DFT results

In2NbO5 (Cc) by DFT-r2SCAN => D_calc 6.08 g/cm3, E_compound − E_competing phases 48 meV per atom, energy of cohesion 5.40 eV per atom
ordered Hf0.5Zr0.5Pt3 (R-3m) by DFT-r2SCAN => bulk elastic modulus 246 GPa
CuGa (P-3m1) by DFT-r2SCAN => average volume per atom 14 A^3/atom
I3P (P6_3) by DFT-r2SCAN => average volume per atom 44 A^3/atom
GaO4V2 (Cm) by r²SCAN+U => maximum on-site magnetic moment 1.85 μB, magnetisation μ0M 0.00 T, FM stabilisation energy against the most favourable competing order -155 meV per magnetic atom
HfNb2O5 (P-1) by DFT-r2SCAN (remark: the magnetic order is undecided) => total magnetic moment per atom 0.1 μB/atom
AlBi2O5 (P2_1) by r²SCAN+rVV10 => formation energy from the elements -1.9 eV per atom
Nb4S6Te2Ti (P-1) by DFT-r2SCAN => bulk elastic modulus 77 GPa
GdO4Pa (R-3m), U: 5, valence: 3 by r²SCAN+U, with Gd³⁺ and U = 5 eV (remark: with that U on Gd alone) => position of the highest occupied 4f level (r2SCAN+U) -4.6 eV, r2SCAN+U energy of the lowest unoccupied 4f state 7.3 eV
CaIn3Ge4 (P3m1) by DFT-r2SCAN => total magnetic moment per atom 0.0 μB/atom
Co2Fe3Y (P6/mmm) by r²SCAN with spin-orbit coupling, self-consistent => magnetic anisotropy constant K (r²SCAN, self-consistent) -0.76 MJ/m³, magnetocrystalline anisotropy energy (MAE) per magnetic atom from self-consistent r²SCAN calculations -0.083 meV
Fe4Os (I4/mmm) by r²SCAN with spin-orbit coupling, self-consistent => magnetic anisotropy constant K (r²SCAN, self-consistent) -8.92 MJ/m³, magnetocrystalline anisotropy energy (MAE) per magnetic atom from self-consistent r²SCAN calculations -0.851 meV
Ba2HgSn (Fm-3m) by r²SCAN+rVV10 => formation energy from the elements -0.8 eV per atom
NSb (Pca2_1) by SCAN => formation energy from the elements 0.4 eV per atom
F2Ru3Se5 (P2_1) by r²SCAN+rVV10 => average volume per atom 18 A^3/atom
AlDy2KO5 (I4/mcm) by DFT-r2SCAN => average volume per atom 13 A^3/atom